The band of the rock of CH3 bonded to Hf (the lower in wavenumber of 2 such; one mode per cell) at the reacting site after the step O-H* + HfCp2Me2 → O-Hf(C5H5)2Me* + CH4 on α-cristobalite SiO2(101) with 4.9 single silanols per nm² (1.6 nm² cell) was studied in PBEsol (remark: not checked against measurements; the product may have lower forms; less sure, as it couples to atoms that were held; rough, from few k-points), where its per-cell infrared absorption intensity summed over x and y in the surface plane equals 5.2 km/mol.
The band of the N-H stretch of weakly hydrogen-bonded NH bonded to Hf and Si (one mode per cell) at the reacting site before the step N-Hf(NH2)(NMe2)2* + NH3 → N-Hf(NH2)2(NMe2)* + HNMe2 (earlier: Hf(NMe2)4 binds at N-H and loses NMe2 as HNMe2, then NH3 replaces the grafted group's NMe2 with NH2, releasing HNMe2) on β-Si3N4(0001) with 6.0 NH2 and 6.0 NH per nm² (1.5 nm² cell) was studied in r2SCAN+rVV10 (remark: not checked against measurements), where its surface-normal component of the infrared intensity per cell equals 2.6 km/mol.
Within rev-vdW-DF2, the band of the symmetric C-H stretch of CH3 bonded to Si (one mode per cell) at the reacting site after the step SiH3CH3(g) → SiH3* + CH3* (at the two atoms of one dimer (bare Si and bare Si)) on Si(001)-(2×1) surface terminated with hydrogen except at the reaction site (A$_{cell}$ = 2.4 nm²) (remark: not checked against measurements; the product may have lower forms) is found to have a surface-normal component of the infrared intensity per cell of 1.8 km/mol.
The band of the bend of OH bonded to Ga (mixed with the bend of OH bonded to two Zn; one mode per cell) at the reacting site before the step O-H* + O-SiH3* → (O)2SiH2* + H2 (earlier: SiH3(NiPr2) binds at O-H and loses NiPr2 as HNiPr2) on a-InGaZnO$_4$ (6.9 OH/nm²) (A$_{cell}$ = 1.2 nm²) was studied in rev-vdW-DF2 (remark: not checked against measurements; one small patch, and a learned potential made the glass), where its surface-normal component of the infrared intensity per cell equals 6.0 km/mol.